Computed values

We ran HISS on ScIn3GaN5 [R3m, no. 160] and found that its calculated band gap is 2.08 eV. We ran LDA on Hf3Co2Li3 [P-62m, no. 189] and found that its density of states within about 0.4 eV of the Fermi level is 0.743 states/eV per atom. When WHg2TlF6 [Immm] is calculated with PET-MAD-S 1.6 (machine-learned potential), the formation energy is -2.03 eV/atom. When CoPtNi2 [I-4m2, no. 119] is calculated with PBEsol, the bulk modulus is 242 GPa. We ran PBEsol on ZrSi2 [P21/m, no. 11] and found that its density of states within about 0.4 eV of the Fermi level is 0.274 states/eV per atom, its shear modulus (Hill average) is 102.7 GPa, its Young's modulus (Hill average) is 245.9 GPa, its Poisson's ratio (Hill average) is 0.197, its longitudinal speed of sound in a polycrystal is 7.377 km/s and its transverse speed of sound in a polycrystal is 4.531 km/s. As measured, ZrSi2 (Cmcm) has a Poisson's ratio of 0.22. As measured, ZrSi2 (orthorhombic, Cmcm) has a Young's modulus of 270 GPa. We ran PBEsol on neutral interstitial yttrium in Mg3Y2Si3N8 [Pm, no. 6] (32-atom cell) and found that its net spin moment of the cell is 0.999 μB and its largest spin moment on one atom is 0.087 μB. We ran r2SCAN on a (11-20) slab of LaNiO6I [P312, no. 149] (5.2 Å film) and found that its largest spin moment on one atom is 1.075 μB. When MoNiCu2 [P4mm] is calculated with r2SCAN, the lattice constant a is 2.593 Å, the lattice constant c is 7.261 Å, the density is 9.580 g/cm³, the mean distance to the nearest neighbour is 2.516 Å and the shortest distance between two atoms is 2.481 Å. When ScHfIrCu [F-43m] is calculated with PBEsol, the bulk modulus is 160 GPa. We ran r2SCAN+SOC on RuOs2Pd4 [C2/m, no. 12] and found that its calculated band gap is 0.00 eV. We ran PET-OMat-S (machine-learned potential) on Pt4Ni3PdAu4Ga4 [I4mm, no. 107] and found that its transverse speed of sound in a polycrystal is 1.646 km/s and its elastic Debye temperature is 224.9 K. When a neutral Sr vacancy in Sr3RuO6 [R-3] (40-atom cell) is calculated with r2SCAN, the mean outward shift of the defect site's first shell of neighbours is 0.203 Å and the largest shift of a host atom is 0.424 Å. When MgHf2Ir3 [P4/mmm] is calculated with r2SCAN+rVV10, the volume is 16.5 Å³/atom. When a neutral missing bismuth atom (6-fold site) in Ba3Sc2Bi4 [C2/m, no. 12] (27-atom cell, from the pure elements) is calculated with PBEsol, the formation energy is 1.91 eV. When a neutral missing copper atom in Ti4Rh5Cu [P4/mmm, no. 123] (40-atom cell, from the pure elements) is calculated with r2SCAN+SOC (remark: doubtful: it includes the strain energy of another functional's geometry), the formation energy is 0.97 eV. We ran SevenNet-0+D3(BJ) (machine-learned potential) on Zn12Sb5As3O24 [P1] and found that its bulk modulus is 22 GPa.